DFT results

r2SCAN+SOC gives a B-on-C substitution (BC) in tantalum zinc carbide (Ta3ZnC2) [P6_3/mmc] (1 in 16) a density of states within about 0.4 eV of the Fermi energy of 0.355 states/eV per atom.
r2SCAN gives yttrium rhodium nickel boride (YRh2NiB) [P2/m] a density of states within about 0.4 eV of the Fermi energy of 0.134 states/eV per atom.
r2SCAN predicts that the Y-Sc-Ti-Pt compound Y2ScTi3Pt3 [Amm2] has a density of states within about 0.4 eV of the Fermi energy of 0.907 states/eV per atom and an alloy formation enthalpy from the P-62m parent compounds ScTiPt and YTiPt of 2.438 meV per atom.
LDA gives L12 TiRh3 a density of states within about 0.4 eV of the Fermi energy of 0.868 states/eV per atom.
r2SCAN+D3(BJ) gives a Si-on-Ge substitution (Si_Ge) in ordered V3Sn0.5Ge0.5 [Pm-3] (1 in 4) a density of states within about 0.4 eV of the Fermi energy of 1.206 states/eV per atom.
HISS predicts that a neutral Al vacancy (next to 4 Al, 2 Mo, 6 Ni and 2 Ti) in TiMoNi2Al4 [Pmm2] (32-atom cell) has a density of states within about 0.4 eV of the Fermi energy of 0.392 states/eV per atom.
rev-vdW-DF2 gives a Pd-on-Ta substitution (PdTa) in WC-type tantalum(III) nitride (5.56% Pd) a density of states within about 0.4 eV of the Fermi energy of 0.147 states/eV per atom.
HISS predicts that Zr substituting for Y in YAuSi [P63mc] (1 in 8) (remark: doubtful) has a density of states within about 0.4 eV of the Fermi energy of 0.325 states/eV per atom.
PBEsol predicts that a neutral Sb monovacancy (VSb) in titanium palladium antimonide (Ti6PdSb2) [P31m] (27-atom cell) has a density of states within about 0.4 eV of the Fermi energy of 1.137 states/eV per atom.
HSE06 gives As substituting for Ge in BaRh3Ge2 [P6/mmm] (1 in 12) a density of states within about 0.4 eV of the Fermi energy of 0.258 states/eV per atom.
optB88-vdW predicts that neutral Ge on the vanadium site (Ge_V) (site 2 of 3) in TiV3C2Ge2 [P3m1] (32-atom cell) has a density of states within about 0.4 eV of the Fermi energy of 0.621 states/eV per atom.
rVV10 predicts that TiPtS3Te [Cm] has a density of states within about 0.4 eV of the Fermi energy of 0.198 states/eV per atom, a VRH shear modulus G of 22.96 GPa, a Hill-averaged Young's modulus of 58.07 GPa and a Poisson's ratio ν_H in the Hill approximation of 0.265.
LDA (VWN) predicts that ordered GeS0.5Se1.5 [P-1] has a density of states within about 0.4 eV of the Fermi energy of 0.432 states/eV per atom.
r2SCAN gives La2NiIn10 [I4/mmm] (remark: doubtful) a density of states within about 0.4 eV of the Fermi energy of 0.417 states/eV per atom.
PBEsol gives a Ge-on-As substitution (GeAs) (6-fold site) in SrAs3 (strontium triarsenide) [C2/m] (4.17% Ge) a density of states within about 0.4 eV of the Fermi energy of 0.153 states/eV per atom.
HSE06 predicts that a neutral Co monovacancy (VCo) (13-fold site) in Co-Cu-Al compound Co3Cu3Al8 [P-1] (28-atom cell) (remark: doubtful: the average over energy may be far from the value at the Fermi level itself, and can even change the other way) has a density of states within about 0.4 eV of the Fermi energy of 0.266 states/eV per atom.
LDA predicts that titanium tungsten cobalt germanide (Ti2WCo3Ge3) [Amm2] has a density of states within about 0.4 eV of the Fermi energy of 0.887 states/eV per atom and a largest on-site spin moment of 0.001 μ_B.
rev-vdW-DF2 predicts that Hf3Pt2S3Se7 [P3m1] (remark: doubtful: the average over energy may be far from the value at the Fermi level itself, and can even change the other way) has a density of states within about 0.4 eV of the Fermi energy of 0.145 states/eV per atom.
r2SCAN predicts that a Li-on-Ni substitution (LiNi) (site 2 of 7) in Ni-Cu compound Ni13Cu3 [Amm2] (1 in 26) has a density of states within about 0.4 eV of the Fermi energy of 1.054 states/eV per atom, an electron spin polarization in an energy window around E_F of -70.63 %, a M_tot per cell of 16.12 μ_B and a largest on-site spin moment of 0.765 μ_B.
PBEsol predicts that a neutral Ti monovacancy (VTi) in barium titanium rhodium phosphide (BaTiRhP2) [I-4m2] (25-atom cell) has a density of states within about 0.4 eV of the Fermi energy of 0.573 states/eV per atom.
r2SCAN+D3(BJ) gives Cu2VSe3S [Cm] a density of states within about 0.4 eV of the Fermi energy of 0.584 states/eV per atom and an alloy formation enthalpy from the P-42m parent compounds Cu2VS4 and Cu2VSe4 of -2.897 meV per atom.
r2SCAN+D3(BJ) predicts that Au substituting for Sn (site 1 of 7) in CdSn7O8 [P4mm] (1 in 14) (remark: doubtful: the cells may differ in a second way, such as a distortion that only some of them made, so their differences needn't come from the stated change) has a density of states within about 0.4 eV of the Fermi energy of 0.085 states/eV per atom.
r2SCAN gives a neutral Co monovacancy (VCo) in lutetium cobalt hydride (LuCoH3) [Cmcm] (30-atom cell) a density of states within about 0.4 eV of the Fermi energy of 0.172 states/eV per atom, an electron spin polarization in an energy window around E_F of 33.58 %, a M_tot per cell of 5.068 μ_B and a largest on-site spin moment of 1.201 μ_B.
SOGGA predicts that an As-on-Si substitution (AsSi) in manganese iron silicide (Mn2FeSi) [I4/mmm] (1 in 8) (remark: doubtful) has a density of states within about 0.4 eV of the Fermi energy of 0.874 states/eV per atom, an electron spin polarization in an energy window around E_F of 75.04 %, a M_tot per cell of 17.05 μ_B and a largest on-site spin moment of 2.471 μ_B.